TASK gives YCu2Si2 [I4/mmm] (remark: not checked against measurements) a S$_F$, summed over both spins of 18.4 Å⁻², an average carrier speed at the Fermi level of 8.80 ×10⁵ m/s and a density of states at the Fermi level of 0.218 states/(eV atom).
r2SCAN meta-GGA predicts that the 13 O atoms (those within 4 Å of the defect) at an O vacancy (charge +2; the missing O was bonded to 2 In and 1 Zn; nearest metals Zn at 2.2 Å, In at 2.3 Å, In at 2.7 Å, Zn at 3.2 Å and In at 3.3 Å) in amorphous mixed oxide of indium, gallium and zinc in the atomic proportions 5:1:3 (remark: not checked against measurements; a learned potential made the glass; without the cell's charged background, about 0.2 eV higher per unit of positive charge) has an initial-state contribution to the mean oxygen 1s binding-energy shift from the same atoms in the absence of the defect of 0.21 eV.
B2GP-PLYP-D3(BJ)//ωB97X-D3(BJ) gives the ZrCl$_3$(OH$_2$)⁻ + Cl dissociation channel of electron attachment to an isolated ZrCl$_4$(OH$_2$) molecule (remark: not checked against measurements; a ground state's spin is unsure) a thermochemical threshold E$_{th}$(0 K) of 3.76 eV.
ωB97M-V//ωB97X-D3(BJ) predicts that gaseous CoBr(CO)3 (name: bromotricarbonylcobalt) (remark: not checked against measurements; the double hybrid and the other functionals disagree; a ground state's spin is unsure) has an EA_v of 1.24 eV.
HSE06 hybrid DFT gives O replacing N ($\mathrm{O_{N}}$) in beta-trisilicon tetranitride [P6$_3$/m, #176] (N site, CN = 3 (Si), d$_{avg}$ = 1.73 Å, M = 1 μB (q = 0), 0 μB (q = -1)) (remark: one charge is never the lowest (negative U)) a mass-weighted displacement ΔQ between charge states 0 and -1 of 1.99 amu^½ Å and a maximum displacement of any atom between the q = 0 and q = -1 geometries of 0.34 Å.
ωB97M-V//r²SCAN+rVV10 predicts that GaEt3 adsorbed on bare Si0.5Ge0.5(100), with buckled dimers (p(2×2)) (coverage 0.82 per nm², intact) (remark: the same calculation in r2SCAN+rVV10 missed its lab check; one random arrangement of the alloy; at best metastable, as a reacted form is lower in r2SCAN+rVV10) has an electronic adsorption energy ΔE$_{ads}$, exothermic negative of -1.22 eV.
B3LYP-D4/C-PCM gives the first transition state in the aqueous cleavage of the Si-Cl bond of Si(SiH3)3-Cl (a cluster model of silicon after a halogen's etch) by NH3 (3 further explicit waters, etchant at 1 mol/L, associative path; at this point: Si-N forms) a r(Si–Cl_leaving) of 2.168 Å, a magnitude of the imaginary frequency ν‡ of 95 1/cm, a Si···N distance for the bond being formed of 3.071 Å and an entering group–reaction centre–leaving group angle of 172 °.
RPBE//rev-vdW-DF2 predicts that CH$_2$CO* on W(110) (remark: the same calculation in rev-vdW-DF2 missed its lab check on binding energies) has a harmonic Gibbs free energy of adsorption at 10 Pa and 200 °C of -0.65 eV, a harmonic Gibbs free energy of adsorption at 10 Pa and 300 °C of -0.37 eV and a harmonic Gibbs free energy of adsorption at 10 Pa and 400 °C of -0.09 eV.
r²SCAN on r²SCAN+rVV10 geometries gives the reaction Si-OH + NH3 → Si-NH2 + H2O of one molecule with one Si-OH bond in amorphous SiO$_2$ with one OH group per six Si atoms (Si$_{36}$O$_{75}$H$_6$ model) (for cleavage of one typical Si–O bond of length 1.61 Å, Si center bound to 4 O, departing O bound to 1 H and 1 Si, Si–O–H angle 119°) (remark: barely checked against measurements; the glass is a bond-switching model; probably about 0.2 eV too low, to judge by coupled cluster on molecules) an energy of the activated complex relative to the free gas and the bare glass of 1.48 eV and an E$_{act}$ with respect to the molecule's most favorable state next to the bond of 1.71 eV.
r2SCAN meta-GGA predicts that Al at the (11-23)[1-100] symmetric tilt grain boundary in hcp Ru (most stable site, one solute atom per 0.83 nm²) has a nearest Ru neighbour distance from the Al solute of 2.65 Å, a Bader charge of the Al solute of 1.85 e and an atomic volume of the Al solute (Voronoi) of 15.6 Å3.
RPBE gives the Σ17(530)[001] STGB in rocksalt TiN (remark: not checked against measurements) a W$_{sep}$ of 1.51 J/m².
HSE06 (relaxed in HSE06) gives N$_2$ as a molecular interstitial in an amorphous InGaZnO$_4$ model obtained by cooling at 3 K ps⁻¹ (at a site beside a void where it rests at charge 0 as an N2 molecule, with N bonded to Zn at 2.18 Å, and N bonded to In at 2.42 Å, Fermi level at the conduction band minimum, against N2 gas) (remark: a learned potential made the glass; not checked against measurements; without dispersion; one site in one model) a formation energy of the defect in the 0 charge state of 1.56 eV.
PBE0-D3(BJ)/SMD//B3LYP-D4 with 12 explicit outer waters gives the aqueous equilibrium [Fe(C3H4N2)(H2O)5]³⁺ + C3H4N2 ⇌ [Fe(C3H4N2)2(H2O)4]³⁺ + H2O (ligand, in any protonation state: pyrazole) (remark: the same calculation in ωB97M-V/SMD missed its lab check; the method's mean absolute error on like measurements is 2.2 log units) a lg K for complex formation at 25 °C of 2.9.
r²SCAN on HSE06 geometries gives an O self-interstitial ($\mathrm{O_{i}}$) in monoclinic hafnium(IV) oxide (charge +1, spin 1/2, about C1 symmetry, nucleus: O with 1 O at 1.38 Å and 3 Hf at 2.17 to 2.77 Å, part of the defect and with the most spin) a Voronoi spin population of the atom of 0.495 electrons.
B3LYP-D4/C-PCM gives the transition state in the aqueous cleavage of the Zn-O bond of Zn(OH)(H2O)2-OIn(OH)2(H2O) (a cluster model of an oxide of In, Ga, Zn or Sn, such as IGZO or ITO) by OH⁻ (3 further explicit waters, etchant at 1 mol/L, hydrolysis; at this point: Zn-O breaks) a r(Zn–O_leaving) of 2.562 Å and a magnitude of the imaginary frequency ν‡ of 114 1/cm.
CCSD(T)//ωB97X-D3(BJ) predicts that the gas-phase dissociative ionization e⁻ + GeMe2(SiH3) → GeMe(SiH3) + CH3⁺ + 2 e⁻ (remark: not checked against measurements) has a thermochemical threshold E$_{th}$(0 K) of 12.06 eV.
RPBE ΔSCF on r²SCAN+rVV10 geometries gives a surface Ni atom (bonded to 6 Al and 4 Ni, and to C of the adsorbate; level with the adsorbate-free surface's top heavy atom; Ni-Al 2.50 to 2.55 Å, Ni-Ni 2.81 to 2.91 Å, Ni-adsorbate C 1.75 Å) beside reacted W(CO)6 (split into C5O5W (on Al and Ni) and CO (on Ni)) on bare NiAl(110) surface (surface concentration Γ = 1.08 nm⁻²) (remark: its lab check passed, but had no case like this; other products may be lower) a Ni 2p3/2 binding energy (referenced to the Fermi level, calibrated to one measured line) of 853.68 eV and a nickel 2p3/2 core-electron binding energy shift (ΔCEBE) from the same level in the substrate of 0.80 eV.
HSE06 (partly with r²SCAN force constants) + T-matrix and Boltzmann transport gives V_Si in 4H-carborundum (4H, hexagonal silicon site, +2 charge state, defect density 1e20 cm⁻³, electron-phonon scattering neglected, isotropic average) (remark: the same calculation in r2SCAN missed its lab check on dopants that give free carriers; the defect's scattering is probably a little low; the change in the bonds probably reaches beyond the atoms calculated; from a small supercell, whose images affect the defect strongly; a lower structure may have been missed; this charge state may not be the stable one) a lattice thermal conductivity κ$_L$ at 200 K of 201 W/(m·K), a lattice thermal conductivity κ$_L$ at 400 K of 106 W/(m·K) and a lattice thermal conductivity κ$_L$ at 600 K of 77.5 W/(m·K).
r²SCAN-D4//PBE0-D3(BJ) gives the gas-phase reaction WF4 + NH3 → WF3(NH2) + HF (remark: not checked against measurements; the program warned about an electronic state) an enthalpy change of the reaction at 298 K of 45.3 kJ/mol.
scalar-relativistic ωB97M-V gives a free pair of neutral aluminum and bismuth atoms (zero of energy at infinitely separated atoms, lowest electronic state obtained) (remark: not checked against measurements; lacks spin-orbit coupling, which matters here) an energy relative to the separated atoms at R = 1.6 Å of 11.39 eV, an energy relative to the separated atoms at R = 1.8 Å of 4.237 eV, an energy relative to the separated atoms at R = 2 Å of 0.901 eV, an energy relative to the separated atoms at R = 2.2 Å of -0.691 eV and an energy relative to the separated atoms at R = 2.4 Å of -1.443 eV.
r2SCAN meta-GGA predicts that Th at the Σ7 (321)[-111] symmetric tilt grain boundary in fcc Ir (one solute atom per 0.83 nm²) (remark: only its sign was checked against measurements) has a change in Griffith work of interfacial separation per solute atom (Rice-Wang, negative if embrittling), solute at the energetically preferred site on either fracture surface of -3.18 eV and a Δ(2γ_int), solute at its most stable site on either fracture surface of -0.61 J/m².
HSE06 (relaxed in HSE06) predicts that an O vacancy holding one H in amorphous In-Zn oxide (In:Zn = 1:3) (remark: a learned potential made the glass; not checked against measurements; only 10 of 21 sites gave a value; in r2SCAN it would probably ionise first at some sites) has a standard deviation of the easiest single hop's barrier height over sites, for H hopping from metal to metal in charge state +1 of 0.57 eV.
r²SCAN on r²SCAN+rVV10 geometries predicts that a C atom (bonded to 2 H, C and Al; one of 2 alike) of intact adsorbed AlEt3 on F-terminated amorphous Al$_2$O$_3$ (7.2 F nm⁻²) (surface concentration Γ = 0.90 nm⁻²) (remark: one small patch, and a learned potential made the glass; the surface is metastable, as it has a lower form; partly dissociated, with a bond stretched by over 18%; a bond of the surface opens) has a ground-state q$_{Bader}$(C) of -0.68 e, a QTAIM charge of C in the presence of the core hole, including the hole's charge of -1.33 e, an increase in the adsorbate's Bader electron population with the core hole (an overestimate of the charge transfer) of 0.07 and a spread of initial-state C 1s binding-energy shifts over like sites (maximum minus minimum) of 0.15 eV.
r²SCAN on r²SCAN+rVV10 geometries predicts that a surface Ti atom (bonded to H and 8 Si; level with the adsorbate-free surface's top heavy atom) beside intact adsorbed AlEt3 on bare C54-TiSi2(001) (coverage 0.64 per nm²) (remark: the thin slab distorts; the surface is metastable, as it has a lower form) has a ground-state q$_{Bader}$(Ti) of 1.25 e and a QTAIM charge of Ti in the presence of the core hole, including the hole's charge of 0.85 e.